Calculated properties

KAlBr4 (#52)
functional: r²SCAN
volume: 34.3 Å3/atom

half-Heusler ThPtSn
functional: r²SCAN
volume: 26.2 Å3/atom